{"formula": "LaCo12B6", "sg": "R-3m", "xc": "r2SCAN", "shear modulus of elasticity [GPa]": 121, "Young's modulus (Y) [GPa]": 304, "lateral contraction ratio ν": 0.26, "density ρ [g/cc]": 7.97, "B [GPa]": 209, "AU": 0.13}
{"formula": "ZrNi8", "sg": "I4/mmm", "xc": "r2SCAN", "net magnetic moment μ [μ_B/atom]": 0.37}
{"formula": "Cu3SF2", "sg": "Imm2, orthorhombic", "xc": "r2SCAN", "cell volume per atom [Å³ per atom]": 12.5}
{"formula": "Pd2Y5As", "sg": "I4/mcm, tetragonal", "xc": "r2SCAN", "imaginary part of the interband dielectric function at 3 eV": 8.1, "imaginary part of the interband dielectric function at 5 eV": 7.3}